r2SCAN+rVV10 gives YInTe2 [R-3m] a field gradient Vzz (Y) of -0.64 ×10²¹ V/m², a field gradient's asymmetry (Y) of 0.00, a field gradient Vzz (In) of -0.95 ×10²¹ V/m², a field gradient's asymmetry (In) of 0.00, a quadrupole coupling size (In) of 17.8 MHz and a highest NQR line (In) of 2.96 MHz.
r2SCAN+rVV10 predicts that Sn4BiSb2 [R-3m] has a field gradient Vzz (Bi) of 4.88 ×10²¹ V/m², a field gradient's asymmetry (Bi) of 0.00, a quadrupole coupling size (Bi) of 49.8 MHz and a highest NQR line (Bi) of 8.30 MHz.
r²SCAN predicts that Ni5AlB2 [Immm] has a field gradient Vzz (Al) of -1.27 ×10²¹ V/m², a field gradient's asymmetry (Al) of 0.75, a quadrupole coupling size (Al) of 4.50 MHz, a highest NQR line (Al) of 1.24 MHz, a field gradient Vzz (B) of -0.37 ×10²¹ V/m² and a field gradient's asymmetry (B) of 0.24.
r2SCAN+rVV10 predicts that cubic antiperovskite Sr₃SnO has a field gradient Vzz (Sr) of -6.77 ×10²¹ V/m², a field gradient's asymmetry (Sr) of 0.00, a quadrupole coupling size (Sr) of 50.0 MHz, a highest NQR line (Sr) of 8.33 MHz, a field gradient Vzz (Sn) of 0.00 ×10²¹ V/m² and a field gradient Vzz (O) of 0.00 ×10²¹ V/m².
r2SCAN+rVV10 gives K₂CdBr₃Cl [Immm] a field gradient Vzz (Cl) of 10.8 ×10²¹ V/m², a field gradient's asymmetry (Cl) of 0.23, a quadrupole coupling size (Cl) of 21.3 MHz and a highest NQR line (Cl) of 10.8 MHz.
r2SCAN+U predicts that FeSnRuO₆ [P4₂nm] has a field gradient Vzz (Fe) of 2.30 ×10²¹ V/m², a field gradient's asymmetry (Fe) of 0.15, a field gradient Vzz (Sn) of 4.41 ×10²¹ V/m², a field gradient's asymmetry (Sn) of 0.54, a field gradient Vzz (Ru) of 3.97 ×10²¹ V/m² and a field gradient's asymmetry (Ru) of 0.36.
r2SCAN+rVV10 predicts that InSb₂Se₄Br [C2/m] has a field gradient Vzz (In) of -7.92 ×10²¹ V/m², a field gradient's asymmetry (In) of 0.47, a quadrupole coupling size (In) of 148 MHz, a highest NQR line (In) of 24.2 MHz, a field gradient Vzz (Br) of -15.1 ×10²¹ V/m² and a field gradient's asymmetry (Br) of 0.26.
r2SCAN+rVV10 predicts that C₁₆H₁₆N₂O₂S₂ [C2/c] has a field gradient Vzz (O) of -11.7 ×10²¹ V/m², a field gradient's asymmetry (O) of 0.47, a quadrupole coupling size (O) of 7.25 MHz, a highest NQR line (O) of 2.09 MHz, a field gradient Vzz (N) of -9.79 ×10²¹ V/m² and a field gradient's asymmetry (N) of 0.02.
r²SCAN predicts that KAc(CN₂)₂ [I422] has a field gradient Vzz (C) of -4.22 ×10²¹ V/m², a field gradient's asymmetry (C) of 0.00, a field gradient Vzz (N) of 0.91 ×10²¹ V/m², a field gradient's asymmetry (N) of 0.75, a quadrupole coupling size (N) of 0.448 MHz and a highest NQR line (N) of 0.420 MHz.
r²SCAN gives Ce₄CS₃ [P2/c] a field gradient Vzz (C) of -0.09 ×10²¹ V/m² and a field gradient's asymmetry (C) of 0.52.
r²SCAN gives ScTiSb [I4/mmm] a field gradient Vzz (Sc) of -2.25 ×10²¹ V/m², a field gradient's asymmetry (Sc) of 0.01, a quadrupole coupling size (Sc) of 12.0 MHz, a highest NQR line (Sc) of 2.57 MHz, a field gradient Vzz (Ti) of -3.05 ×10²¹ V/m² and a field gradient's asymmetry (Ti) of 0.27.
r2SCAN+U gives Gd₃MoO₇ [P2₁2₁2₁] a field gradient Vzz (Mo) of -4.81 ×10²¹ V/m², a field gradient's asymmetry (Mo) of 0.34, a quadrupole coupling size (Mo) of 2.56 MHz and a highest NQR line (Mo) of 0.750 MHz.